[r²SCAN+rVV10] MnPbSb2O8 (Cmmm), on the lattice of MnSnSb2O8: net spin moment = 0.40 Bohr magnetons per atom
[r2SCAN] ordered SnS0.5Se1.5 (#31) (remark: doubtful: it includes the strain energy of another functional's geometry): enthalpy of formation = -0.45 eV/atom
[HSE03] Au5Cu3 (I4mm), at 2 GPa: calculated Eg = 0.00 eV
[mBEEF] Al2Se3 (I41md): directionally averaged hole effective mass (harmonic mean) = 0.742 m₀
[SevenNet-0 (machine-learned potential)] NbWCo9Cu (#160): volume = 11.9 Å^3/atom
[PBEsol] RbLi2CrO4 (#121), spin polarisation off: N(E) within ~0.4 eV of EF = 0.662 states/eV per atom, energy relative to the FM-initialized state = 256.0 meV per Cr atom
[PBEsol] CsRbAgP (#11) (remark: doubtful): effective mass of electrons = 0.39 m₀
[PBEsol] BaGd2Se3 (#12), +1.6% biaxial strain parallel to (100), zero out-of-plane strain: N(E) within ~0.4 eV of EF = 1.912 states/eV per atom, max. atomic spin moment ms = 6.885 Bohr magnetons, E(ε) − E(0) = 6.372 meV/atom, direction-averaged in-plane stress σip (positive for tension) = 2.216 GPa